First-principles data

p(2×2) asymmetric-dimer reconstruction of clean Si(100), surface Si atom (bonded to 3 Si, and to O of the adsorbate; 0.3 Å below the adsorbate-free surface's top heavy atom; one of 2 alike) beside reacted acetylacetone (enol) (split into C5H7O (on Si) and OH (on Si)), adsorbate coverage of 0.85 per nm² / r²SCAN on r²SCAN+rVV10 geometries (remark: other products may be lower) / Bader charge of Si (ground state) 0.82 e / Bader charge of Si (with the core hole, counting its charge) -0.20 e / range of the initial-state Si 2p3/2 shifts over the like atoms (highest less lowest) 0.29 eV
α-cristobalite SiO2(101) with 4.9 single silanols per nm², Si atom (in C4H11O3Si; bonded to 3 O, and to O of the surface) of the adsorbed product of the step O-Si(OEt)3* + H2O → O-Si(OH)(OEt)2* + EtOH (earlier: Si(OEt)4 binds at O-H and loses OEt as EtOH), coverage 0.61 per nm² / r²SCAN on r²SCAN+rVV10 geometries (remark: the product may have lower forms) / Bader charge of Si (ground state) 3.21 e / Bader charge of Si (with the core hole, counting its charge) 3.45 e / adsorbate's gain of Bader electrons with the core hole (which overstates the charge transfer) 0.22